Calculated properties

According to DFT-r2SCAN, sulfur substituting for bromine (S_Br) (site 2 of 2) in Cs5HBr4 in Fmmm, orthorhombic (1-in-12 replacement) (remark: doubtful: the cells may differ in a second way, such as a distortion that only some of them made, so their differences needn't come from the stated change) has a mean dopant–neighbour distance over the 6 closest atoms of 3.540 Å.
According to DFT-HSE06, bismuth substituting for titanium (Bi_Ti) in TiC2O6 in P2_1/c, monoclinic (1-in-4 replacement) has a mean dopant–neighbour distance over the 6 closest atoms of 2.256 Å and a relative change in volume per atom of 2.058 %.
According to DFT-r2SCAN, germanium substituting for tin (Ge_Sn) in PbSnSSe in R-3m, rhombohedral (1-in-8 replacement) has a mean dopant–neighbour distance over the 6 closest atoms of 2.892 Å.
According to DFT-r2SCAN, platinum substituting for iron (Pt_Fe) (site 1 of 2) in Fe3O4 in Amm2, orthorhombic (1-in-18 replacement) (remark: doubtful: the result may have an error that comes from the set-up or the analysis) has a mean dopant–neighbour distance over the 6 closest atoms of 2.273 Å.
According to DFT-r2SCAN, silicon substituting for bismuth (Si_Bi) (site 2 of 3) in Bi2S3 in P-1, triclinic (1-in-12 replacement) (remark: doubtful: the result may have an error that comes from the set-up or the analysis) has a mean dopant–neighbour distance over the 6 closest atoms of 2.638 Å.
At the DFT-r2SCAN level, Cu substituting for Ca (site 3 of 3) in breyite (CaSiO3) in P-1 (1 in 6) (remark: doubtful: the result may have an error that comes from the set-up or the analysis) shows a mean dopant–neighbour distance over the 6 closest atoms of 2.257 Å.
At the DFT-r2SCAN level, molybdenum substituting for bismuth (Mo_Bi) (site 2 of 3) in Sc3Bi2Se in C2/m, monoclinic (1-in-12 replacement) shows a mean dopant–neighbour distance over the 6 closest atoms of 2.754 Å and a relative change in volume per atom of -0.886 %.
At the DFT-r2SCAN level, selenium substituting for sulfur (Se_S) (6-fold site) in La3NOS2 in C2/m, monoclinic (1-in-8 replacement) (remark: doubtful: a label or description may not fit the structure that was computed) shows a mean dopant–neighbour distance over the 6 closest atoms of 3.221 Å.
According to rVV10, silver substituting for mercury (Ag_Hg) in Ca2HgI4 in R-3m, rhombohedral (1-in-4 replacement) has a mean dopant–neighbour distance over the 6 closest atoms of 3.335 Å and a relative change in volume per atom of 1.191 %.
According to DFT-r2SCAN, iron substituting for manganese (Fe_Mn) in Mn4Al13Si4 in I-4m2, tetragonal (1-in-8 replacement) (remark: doubtful) has a mean dopant–neighbour distance over the 6 closest atoms of 2.360 Å.
According to r2SCAN+D3(BJ), gallium substituting for tin (Ga_Sn) (next to 2 S and 4 Se) in Sn3GeS3Se5 in Pm, monoclinic (1-in-6 replacement) (remark: doubtful: a label or description may not fit the structure that was computed) has a mean dopant–neighbour distance over the 6 closest atoms of 2.701 Å.
At the r2SCAN+rVV10 level, barium substituting for hafnium (Ba_Hf) in 1T-HfS2 in P-3m1, trigonal (1-in-9 replacement) shows a mean dopant–neighbour distance over the 6 closest atoms of 3.139 Å and a relative change in volume per atom of 4.646 %.
According to DFT-r2SCAN, molybdenum substituting for tin (Mo_Sn) in delta-AuSn (1-in-16 replacement) (remark: doubtful: two programs disagree under PBEsol) has a mean dopant–neighbour distance over the 6 closest atoms of 2.858 Å.
At the DFT-r2SCAN level, Pb substituting for In (6-fold site) in Pd2In3 in P-3m1 (5.56% Pb) shows a mean dopant–neighbour distance over the 6 closest atoms of 2.816 Å and a relative change in volume per atom of 1.001 %.
At the DFT-r2SCAN level, Li substituting for Mo (site 1 of 2) in delta-MoN in P63mc (1 in 16) (remark: doubtful: a reported test of magnetic order or of stability may not show what is said of it) shows a mean dopant–neighbour distance over the 6 closest atoms of 2.153 Å.
At the DFT-r2SCAN level, Ti substituting for V (site 1 of 2) in HfV2MoO6 in R3 (1 in 8) (remark: doubtful: the cells may be in different spin or electronic states, so their differences needn't come from the stated change) shows a mean dopant–neighbour distance over the 6 closest atoms of 2.018 Å.